First-principles data

Calculations on Lu$_6$FeSb$_2$ (P$\bar{6}$2m, No. 189) with DFT-r2SCAN yield a volume-normalised absorption cross-section of a small spherical particle in water over 400–700 nm of 16 μm²/μm³ and a volume-normalised absorption cross-section of a small spherical particle in water over 700–1350 nm of 6.1 μm²/μm³.

With r²SCAN+rVV10, we obtain for La$_5$AgTe$_4$ (Immm, No. 71) a single-crystal elastic constant C44 of 13.2 GPa, a single-crystal elastic constant C55 of 55.7 GPa and a single-crystal elastic constant C66 of 13.8 GPa.

With DFT-r2SCAN, we obtain for SrAg$_2$Al (P6$_3$/mmc, No. 194) a N(E$_F$) of 0.46 per eV per atom.

With r²SCAN+rVV10, we obtain for GaGeI (Cmcm, No. 63) an E$_f$ of -0.28 eV per atom.

With r²SCAN+rVV10, we obtain for Sn2BiTe (I41/amd) a reflectivity for light of wavelength 450 nm of 82 %, a reflectivity for light of wavelength 550 nm of 79 %, a reflectivity for light of wavelength 633 nm of 79 % and a reflectivity for light of wavelength 650 nm of 78 %.

Calculations on La$_4$Zn$_3$ (R$\bar{3}$m, No. 166) with DFT-r2SCAN yield a mean imaginary part of the interband dielectric function from 800 to 2500 nm of 34.

Calculations on Sr$_2$CdUO$_6$ (P2$_1$/c, No. 14) with DFT-r2SCAN yield an avg. Bader charge (Sr) of 1.63 e, an avg. Bader charge (Cd) of 1.32 e, an avg. Bader charge (U) of 2.91 e and an avg. Bader charge (O) of -1.25 e.

Calculations on Sc3Pd4Ag (R-3m) with DFT-r2SCAN yield a N_3d(E$_F$) of Sc in states/(eV·Sc atom) of 0.88, a N_4d(E$_F$) of Pd in states/(eV·Pd atom) of 0.18 and a N_4d(E$_F$) of Ag in states/(eV·Ag atom) of 0.065.

With DFT-HSE06, we obtain for NaPb2ICl4 (C2/m) a calculated band gap of 3.56 eV.

With DFT-r2SCAN, we obtain for Fe$_2$Co$_3$Zn (Cmmm, No. 65) a bare intraband plasma frequency ħω_p of 6.17 eV, a minimum unscreened plasma energy over polarizations of 6.04 eV, a lowest-energy plasmon of 15.26 eV, a plasmonic quality factor −ε$_1$/ε$_2$ at 633 nm of 0.24, a solar energy absorption of an opaque layer of 37 % and a daylight transmission at 10 nm thickness of 23 %.

Calculations on Hf2ZnAl3 (R-3m) with DFT-r2SCAN (remark: metallic, and in good metals electrons carry most of the heat) yield a Pugh's ratio B/G of 1.20, a speed of longitudinal sound waves of 5.70 km s⁻¹, a transverse acoustic velocity of 3.58 km s⁻¹, a mean acoustic wave velocity of 3.94 km s⁻¹, a Debye temperature (Θ$_D$) of 459 K and a minimum phonon thermal conductivity of 1.1 W m-1 K-1.

With DFT-r2SCAN, we obtain for In7GaSn4 (C2/m) an avg. Bader charge (In) of 0.12 e, an avg. Bader charge (Ga) of -0.17 e and an avg. Bader charge (Sn) of -0.16 e.